Computed values

HSE06 hybrid DFT run on pyrochlore Sc2Si2O7 in Fd-3m, at 8 GPa finished: calculated Eg (direct) = 5.891 eV
DFT-LDA run on Au₇Rh in Fm3̄m finished: average DOS within approximately ±0.2 eV of the Fermi level = 0.564 states/eV per atom
DFT-LDA run on AlH₂N in P3m1, on the lattice of GaNH2 finished: calculated VBM–CBM gap = 3.95 eV
SevenNet-0 (machine-learned potential) run on BaHfO₈Sb₂ in P3̄m1 finished: second-order elastic constant C44 = 15.73 GPa, ν_VRH = 0.336, speed of sound (longitudinal, polycrystalline) = 3.807 km/s, vt (polycrystal) = 1.894 km/s, elastic Debye temperature θD = 239.0 K
r2SCAN meta-GGA run on GaKS₄Sn in I4̄, -0.75% biaxial strain in the (001) plane finished: cell length a = 6.723 Å, lattice parameter c = 8.755 Å, D_calc = 2.985 g/cm3, average nearest-neighbor distance = 2.422 Å, distance from potassium to the closest atom in its first coordination shell = 3.088 Å, d_max from K to its first coordination shell = 3.088 Å [measured: unstrained GaKS4Sn (cubic, Pa-3): density 3.19 g/cm³ (single crystal, calculated from X-ray cell)]
vdW-DF-C09 run on Al₂SeTe₃Zn in P1 finished: conduction-band effective mass = 0.21 mₑ
optPBE-vdW run on Sr2Mg2HfScAu4 in C222 finished: volume per atom = 24.8 Å³/atom
r2SCAN meta-GGA run on TaNb4CN4 in P3m1 finished: ab-plane electron-phonon resistivity at 300 K = 17.35 μΩ·cm, phonon resistivity ρph parallel to c at T = 300 K = 93.57 μΩ·cm, EPC constant λ = 0.232, electron mean free path at 300 K = 9.137 nm
PET-MAD-S 1.6 (machine-learned potential) run on Pb₃S₃SeZn in R3m finished: min. optical phonon freq. at Γ (imag. as negative) = -34.33 1/cm
HSE06 hybrid DFT run on AuCs₅O₂Te in P4/mmm finished: formation energy from the elements = -1.04 eV atom⁻¹
DFT (PBEsol) run on AlMg in Pm3̄m (remark: without LO-TO splitting) finished: highest Γ-point phonon frequency = 268 1/cm
AM05 run on CuHf₂Ir in Fm3̄m finished: formation energy from the elements = -0.55 eV atom⁻¹
MS2 run on IrLiSiZr in F4̄3m finished: formation energy from the elements = -0.76 eV atom⁻¹
DFT (PBEsol) run on BiHfNi in F4̄3m, -3% biaxial strain in the (110) plane finished: average DOS within approximately ±0.2 eV of the Fermi level = 0.558 states/eV per atom, ⟨vF⟩ = 4.837 10⁵ m/s, ΔE vs. the undeformed cell = 19.72 meV atom⁻¹, ⟨σ∥⟩ (tension positive) = -5.702 GPa
DFT (PBEsol) run on CdMg₂Te₄Zn in P4̄2m (remark: without LO-TO splitting) finished: highest Γ-point phonon frequency = 263 1/cm
PET-OMat-S (machine-learned potential) run on Rh2ZnIn in P4/mmm, -2% biaxial strain in the (110) plane finished: volume per atom = 15.0 Å³/atom